Computed values

TaCoNi14 (Amm2) by r2SCAN → plasma energy ħω_p 3.37 eV, rms electron group velocity at EF 2.01 ×10⁵ m/s, ρ·λ 11.0 ×10⁻¹⁶ Ω m², minimum unscreened plasma frequency 2.84 eV, ħω_p (max) 3.66 eV, resistivity × MFP along the best axis 9.27 ×10⁻¹⁶ Ω m²
LaTi2Ni2 (I4/mmm, No. 139) by r2SCAN → plasma energy ħω_p 4.21 eV, rms electron group velocity at EF 4.01 ×10⁵ m/s, ρ·λ 11.4 ×10⁻¹⁶ Ω m², minimum unscreened plasma frequency 3.89 eV, ħω_p (max) 4.36 eV, resistivity × MFP along the best axis 10.7 ×10⁻¹⁶ Ω m²
Mn6Co5Pt (Immm, No. 71) by r2SCAN → plasma energy ħω_p 4.10 eV, rms electron group velocity at EF 3.18 ×10⁵ m/s, ρ·λ 10.4 ×10⁻¹⁶ Ω m², minimum unscreened plasma frequency 4.01 eV, ħω_p (max) 4.19 eV, resistivity × MFP along the best axis 10.1 ×10⁻¹⁶ Ω m²
Sr2MgPd4Bi3 (P-4m2) by r²SCAN+rVV10 → plasma energy ħω_p 3.87 eV, rms electron group velocity at EF 5.66 ×10⁵ m/s, ρ·λ 19.6 ×10⁻¹⁶ Ω m², minimum unscreened plasma frequency 2.91 eV, ħω_p (max) 4.26 eV, resistivity × MFP along the best axis 16.1 ×10⁻¹⁶ Ω m²
Zr2Nb4Ga3C3 (C2/c, No. 15) by r2SCAN → plasma energy ħω_p 2.65 eV, rms electron group velocity at EF 3.56 ×10⁵ m/s, ρ·λ 27.9 ×10⁻¹⁶ Ω m², minimum unscreened plasma frequency 1.78 eV, ħω_p (max) 3.09 eV, resistivity × MFP along the best axis 21.6 ×10⁻¹⁶ Ω m²
Ag3Al4 (R3m, No. 160) by r2SCAN → plasma energy ħω_p 6.32 eV, rms electron group velocity at EF 9.83 ×10⁵ m/s, ρ·λ 13.0 ×10⁻¹⁶ Ω m², minimum unscreened plasma frequency 6.31 eV, ħω_p (max) 6.32 eV, resistivity × MFP along the best axis 12.7 ×10⁻¹⁶ Ω m²
Tb5Si3B (P63/mcm, No. 193) by r2SCAN → plasma energy ħω_p 2.07 eV, rms electron group velocity at EF 2.22 ×10⁵ m/s, ρ·λ 27.6 ×10⁻¹⁶ Ω m², minimum unscreened plasma frequency 1.60 eV, ħω_p (max) 2.77 eV, resistivity × MFP along the best axis 15.0 ×10⁻¹⁶ Ω m²
La6PtS5 (C2/m, No. 12) by r²SCAN+rVV10 → plasma energy ħω_p 1.87 eV, rms electron group velocity at EF 2.91 ×10⁵ m/s, ρ·λ 43.1 ×10⁻¹⁶ Ω m², minimum unscreened plasma frequency 1.74 eV, ħω_p (max) 2.03 eV, resistivity × MFP along the best axis 37.0 ×10⁻¹⁶ Ω m²